formula & symmetry & case & method & remark & directionally averaged hole effective mass (harmonic mean) [m0] \\
\hline
Hf₂ZrO₆ & P3̄m1 & under 5 GPa pressure & DFT (PBE) & - & 0.717 \\
BaSnTi₂O₆ & Pmm2 & - & DFT (PBEsol) & doubtful & 0.942 \\